First-principles data

Compound	Symmetry	Case	Functional	Remark	Result
Ag<sub>3</sub>Al	No. 15	-	GGA-PBEsol	-	theoretical E<sub>g</sub> 0.0 eV
USbTe	No. 129	neutral antimony monovacancy, 24-atom cell, from the pure elements	HSE	doubtful: it includes the strain energy of another functional's geometry	defect formation energy 1.2 eV